DFT results

Crystal; Symmetry; Method; Remark; Formation energy [eV per atom]; experiment
MgZn3O4; Pm; DFT-PBE; -; -1.75; -
tetragonal ordered Ge0.5Sn0.5O; P4mm; r2SCAN+rVV10; -; -1.30; -
Au5CuSn6; P-3m1; PET-OMat-S (machine-learned potential); -; -0.19; -
orthorhombic ScInS2Te; Imm2; r2SCAN+SOC; doubtful: it includes the strain energy of another functional's geometry; -1.13; -
tetragonal BaPd2P2; P4/mmm; MACE-MPA-0 (machine-learned potential); -; -0.81; -
orthorhombic PtCu; Cmmm; DFT-PBE; -; -0.10; -
cubic IrInAs; F-43m; DFT-PBE; -; -0.06; -
cubic K2SnCl6; Fm-3m; PET-OMAD-S (machine-learned potential); -; -1.51; formation enthalpy -1477 kJ/mol (298 K)